DFT results

Within r2SCAN+rVV10 shifted to the HSE06 gap, triclinic InSe₃ (No. 1) is found to have a computed onset above band gap of 0.05 eV, an onset of direct absorption at 10 per μm of 2.21 eV, a direct absorption at 589 nm of 7.0 per μm and an efficiency of an ideal solar cell 0.5 μm thick by direct absorption of 28.2 %.

Within r2SCAN shifted to the HSE06 gap, tetragonal Hf₂FeNiBi₂ (No. 122) is found to have a computed onset above band gap of 0.58 eV, an onset of direct absorption at 10 per μm of 1.67 eV, a direct absorption at 589 nm of 47 per μm and an efficiency of an ideal solar cell 0.5 μm thick by direct absorption of 17.6 %.

monoclinic K₂HoScTe₄ (No. 10) was studied in r2SCAN+rVV10 shifted to the HSE06 gap (remark: 4f levels left out), where its computed onset above band gap equals 0.62 eV, its onset of direct absorption at 10 per μm equals 2.54 eV, its direct absorption at 589 nm equals 0.47 per μm and its efficiency of an ideal solar cell 0.5 μm thick by direct absorption equals 14.8 %.

triclinic C₁₈H₁₇ClN₂O₂ (No. 2) was studied in r2SCAN+rVV10 shifted to the HSE06 gap, where its computed onset above band gap equals 0.03 eV, its onset of direct absorption at 10 per μm equals 2.60 eV, its direct absorption at 589 nm equals 0.00 per μm and its efficiency of an ideal solar cell 0.5 μm thick by direct absorption equals 7.7 %.

Within r2SCAN+U shifted to the HSE06 gap, Ag5Co2F12 (C2/m) is found to have a computed onset above band gap of 0.04 eV, an onset of direct absorption at 10 per μm of 1.64 eV, a direct absorption at 589 nm of 24 per μm and an efficiency of an ideal solar cell 0.5 μm thick by direct absorption of 28.6 %.

Within r2SCAN shifted to the HSE06 gap, TlAgMgF6 (P42nm) is found to have a computed onset above band gap of 0.42 eV, an onset of direct absorption at 10 per μm of 3.46 eV, a direct absorption at 589 nm of 0.00 per μm and an efficiency of an ideal solar cell 0.5 μm thick by direct absorption of 9.0 %.

Within r2SCAN shifted to the HSE06 gap, monoclinic LiSrBiS₃ (No. 11) is found to have a computed onset above band gap of 0.15 eV, an onset of direct absorption at 10 per μm of 3.23 eV, a direct absorption at 589 nm of 0.00 per μm and an efficiency of an ideal solar cell 0.5 μm thick by direct absorption of 8.3 %.

Within r2SCAN shifted to the HSE06 gap, tetragonal Ac₂ZrN₂S₂ (No. 139) is found to have a computed onset above band gap of 0.01 eV, an onset of direct absorption at 10 per μm of 3.20 eV, a direct absorption at 589 nm of 4.4 per μm and an efficiency of an ideal solar cell 0.5 μm thick by direct absorption of 24.2 %.

monoclinic Ba₂Se₃ (No. 12) was studied in r2SCAN+rVV10 shifted to the HSE06 gap, where its computed onset above band gap equals 0.28 eV, its onset of direct absorption at 10 per μm equals 2.75 eV, its direct absorption at 589 nm equals 0.00 per μm and its efficiency of an ideal solar cell 0.5 μm thick by direct absorption equals 14.1 %.

Within r2SCAN shifted to the HSE06 gap+SOC, monoclinic Tl₃Bi₂ScS₆ (No. 12) is found to have a computed onset above band gap of 0.62 eV, an onset of direct absorption at 10 per μm of 1.96 eV, a direct absorption at 589 nm of 18 per μm and an efficiency of an ideal solar cell 0.5 μm thick by direct absorption of 16.4 %.

Within r2SCAN+rVV10 shifted to the HSE06 gap, K2NbI4Br2 (C2/m) is found to have a computed onset above band gap of 0.09 eV, an onset of direct absorption at 10 per μm of 2.55 eV, a direct absorption at 589 nm of 0.75 per μm and an efficiency of an ideal solar cell 0.5 μm thick by direct absorption of 18.3 %.

tetragonal LiBaAlBi₂ (No. 119) was studied in r2SCAN+rVV10 shifted to the HSE06 gap, where its computed onset above band gap equals 0.09 eV, its onset of direct absorption at 10 per μm equals 1.30 eV, its direct absorption at 589 nm equals 28 per μm and its efficiency of an ideal solar cell 0.5 μm thick by direct absorption equals 5.0 %.

Within r2SCAN+rVV10 shifted to the HSE06 gap, Na3ScU2Te6 (C2/m) is found to have a computed onset above band gap of 0.04 eV, an onset of direct absorption at 10 per μm of 1.34 eV, a direct absorption at 589 nm of 5.8 per μm and an efficiency of an ideal solar cell 0.5 μm thick by direct absorption of 32.0 %.

tetragonal TiSn₂O₄ (No. 135) was studied in r2SCAN shifted to the HSE06 gap, where its computed onset above band gap equals 0.06 eV, its onset of direct absorption at 10 per μm equals 2.90 eV, its direct absorption at 589 nm equals 1.5 per μm and its efficiency of an ideal solar cell 0.5 μm thick by direct absorption equals 17.8 %.

monoclinic RbK₂GdCr₂O₈ (No. 5) was studied in r2SCAN+U shifted to the HSE06 gap, where its computed onset above band gap equals 0.04 eV, its onset of direct absorption at 10 per μm equals 2.59 eV, its direct absorption at 589 nm equals 0.00 per μm and its efficiency of an ideal solar cell 0.5 μm thick by direct absorption equals 11.1 %.

Within r2SCAN shifted to the HSE06 gap, monoclinic Ti₂Rh₂SbAs (No. 6) is found to have a computed onset above band gap of 0.60 eV, an onset of direct absorption at 10 per μm of 2.52 eV, a direct absorption at 589 nm of 1.0 per μm and an efficiency of an ideal solar cell 0.5 μm thick by direct absorption of 15.4 %.